Simulation summary

amorphous In-Ga-Zn oxide (In:Ga:Zn = 10:1:1), O atom (neighbours In at 2.07 Å (which has 6 O), In at 2.12 Å (6 O), In at 2.21 Å (6 O), Zn at 2.30 Å (5 O)), defect-free, quenched sample 3, 1 eV broadening, energy scale calibrated to ZnO's measured peak by r2SCAN with half a core hole (remark: not checked against measurements; a learned potential made the glass) → oxygen K-edge photoabsorption cross section at peak 1 of 3 1.18 Mb, X-ray absorption cross-section σ at the 2nd of 3 O K-edge peaks 0.91 Mb, O K-edge XANES peak cross-section (peak 3 of 3) 0.87 Mb
monoclinic (P21/c) HfO2 with Ca on 3.12% of the cation sites, compensating vacancies on 1.56% of the O sites and uncompensated vacancies on 1.56% of the O sites, stress-free, one quasi-random Hf31CaO62 cell by HSE06 on r2SCAN+rVV10 geometries (remark: not checked against measurements) → computed band gap E_g (counting any defect levels) 2.65 eV
unimolecular decomposition SnHCl⁻ → H + SnCl⁻ in vacuum by ωB97M-V//ωB97X-D3(BJ) (remark: not checked against measurements) → dissociation energy D_0 2.61 eV
Si3H8 on δ-Ni2Si(100), Ni-terminated, in the b < a < c axis setting by rev-vdW-DF2 (remark: an adsorbate has partly split) → minimum adsorbate–surface Si–Ni distance 2.27 Å, minimum Si-Si bond length between adsorbate and surface 2.88 Å, minimum adsorbate–surface H–Ni distance 1.56 Å, d_max(Si-H) within the adsorbate 1.77 Å, longest silicon-silicon bond length in the adsorbate 2.87 Å